- trigonal YZr2N3 (P-3m1), Sn incorporated on the Zr sublattice, on 1 of 8 sublattice sites: hybrid DFT (HSE06) N(E) within ~0.4 eV of EF 0.216 states/eV per atom
- (110) tetragonal Zr3Ag5 surface (P4/mmm), thickness t = 7.1 Å: EAM (force field) surface energy γ 1.14 J/m²
- (010) monoclinic InGa4AsSb4 surface (Cm), thickness t = 4.3 Å: HISS calculated min. direct gap 2.096 eV
- Po (R-3m): DFT (LDA) (remark: doubtful) N(E) within ~0.2 eV of EF 0.562 states/eV per atom, average Fermi velocity 16.53 10⁵ m/s
- (001) orthorhombic Sr2LaF8 surface (Immm), thickness t = 18.2 Å: PET-MAD-S 1.6 (machine-learned potential) surface energy γ 0.84 J/m²
- triclinic NiCO5 (P1): rVV10 (remark: doubtful: the run may have ended in a false, metastable or unconverged electronic or spin state) conduction-band effective mass 2.48 m₀
- Sr3MnN3 (Cmcm): TASK largest on-site spin moment 2.148 Bohr magnetons
- monoclinic Hf2Zr2S7Te (Pm), vanadium incorporated on the Zr sublattice (next to 4 S and 2 Te), on 1 of 4 sublattice sites: r²SCAN+D3(BJ) (remark: doubtful) N(E) within ~0.4 eV of EF 0.142 states/eV per atom, total spin magnetic moment of the cell 1.271 Bohr magnetons, largest on-site spin moment 1.492 Bohr magnetons
- A15 Mo3Al (Pm-3n): DFT (LDA) N(E) within ~0.4 eV of EF 0.428 states/eV per atom
- BeAg2SiSe4 (I-4), Co substituting for Ag (site 1 of 2), 1 in 10: r²SCAN+rVV10 substitution energy 1.09 eV
- (010) monoclinic FeBi2F8 surface (C2/m), thickness t = 7.3 Å: DFT (r2SCAN) ionisation energy 4.14 eV
- tetragonal NbRu2Cu (P4/mmm), neutral Ru-on-Cu antisite, 32-atom supercell: DFT (r2SCAN) mean outward relaxation of the nearest neighbours around the defect 0.009 Å, maximum host-atom displacement 0.037 Å
- avogadrite (potassium tetrafluoroborate) (Pnma): DFT (LDA) (remark: doubtful: it includes the strain energy of another functional's geometry) E_form -3.19 eV atom⁻¹ [experiment: formation enthalpy -1887 kJ/mol, or -3.26 eV/atom (single crystal, 298 K, reaction calorimetry)]
- Ba2Rh (P42/mnm), (100) surface, 10.7 Å film: MACE-MPA-0 (machine-learned potential) surface energy γ 0.34 J/m²
- orthorhombic BaMg5Ga2 (Immm): DFT (r2SCAN) N(E) within ~0.2 eV of EF 0.391 states/eV per atom
- Zn2PBr (P-4m2): vdW-DF2 calculated largest eigenvalue gap in the neighborhood of the Fermi level 1.787 eV, calculated energy gap between occupied and unoccupied states 1.787 eV
- (100) tetragonal WNi3 surface (I4/mmm), thickness t = 8.9 Å: MACE-MPA-0 (machine-learned potential) surface energy γ 2.89 J/m²
- HfPtPb, film, in (110) orientation,, with a thickness of about 11 Å: DFT (PBEsol) workfunction 4.30 eV
- Ta2As3P (C2/m), Pb substituting for As (8-fold site), 1 in 18: SCAN+rVV10 N(E) within ~0.4 eV of EF 0.204 states/eV per atom
- orthorhombic Zr3TiFe2As3 (Amm2): PET-OMat-S (machine-learned potential) volume 16.5 Å3/atom
- tetragonal TaMo6 (I4/mmm): SevenNet-0 (machine-learned potential) C44 22.21 GPa, νH 0.431, longitudinal acoustic velocity (polycrystalline average) 4.656 km/s, polycrystalline transverse sound velocity 1.619 km/s, θD^el 216.0 K
- orthorhombic FrAuSe (Cmcm): hybrid DFT (HSE06) calculated band gap 2.37 eV
- (110) cubic IrCoCuAl surface (F-43m), thickness t = 4.1 Å: hybrid DFT (HSE06) calculated band gap 0.00 eV
- Ca3La4, film, in (101) orientation,, parent-cubic {771} orientation, with a thickness of about 11 Å: SG4 N(E) within ~0.2 eV of EF 1.473 states/eV per atom
- Sr2PbGe2 (Cmmm), (100) surface, 8.1 Å film: r²SCAN+rVV10 N(E) within ~0.2 eV of EF 0.680 states/eV per atom
- Ti2GaC MAX phase, O incorporated on the C sublattice, on 1 of 8 sublattice sites: DFT (r2SCAN) a 3.063 Å, lattice parameter c 13.28 Å, ⟨d⟩ from the doped site to its 6 NNs 2.116 Å, per-atom volume change ΔV/V0 -0.880 %
- CePtSi (I41md), (100) surface, 6.1 Å film: GAM (remark: doubtful: it includes the strain energy of another functional's geometry) surface energy γ 1.20 J/m²
- (100) monoclinic ordered In0.6Ga0.4Te surface (C2/m), thickness t = 10.9 Å: hybrid DFT (HSE06) (remark: doubtful) N(E) within ~0.2 eV of EF 0.176 states/eV per atom
- (010) orthorhombic Mg3Ga2Al surface (Ibam), thickness t = 7.1 Å: DFT (LDA) N(E) within ~0.2 eV of EF 0.436 states/eV per atom
- (010) orthorhombic Ca6Pt5Ag surface (Cmmm), thickness t = 22.0 Å: hybrid DFT (HSE06) calculated band gap 0.00 eV
- tetragonal YNi4Sn6 (I-42m): DFT (PBEsol) N(E) within ~0.4 eV of EF 0.547 states/eV per atom
- (110) tetragonal Fe2PtPdNi2 surface (P4/mmm), thickness t = 7.4 Å: DFT (PBEsol) workfunction 4.88 eV